Simulation summary

compound & space group & theory & remark & result \\
\hline
C49 HfSi₂ & - & r2SCAN meta-GGA & - & Hf root mean square displacement (1D RMSD) at 298 K 0.055 Å; Si root mean square displacement (1D RMSD) at 298 K 0.068 Å \\
MgNiO2 & R-3m & r2SCAN+U & without LO-TO splitting & highest Γ-point phonon frequency 569 cm^-1 \\